DFT results

According to r2SCAN meta-GGA, a (110) slab of luzonite-type In$_{0.25}$Ga$_{0.75}$As has a surface energy of 0.65 J m-2. According to r²SCAN+D4, the (210) surface of GeSiSe3 [P21/c] has a surface energy of 0.17 J m-2.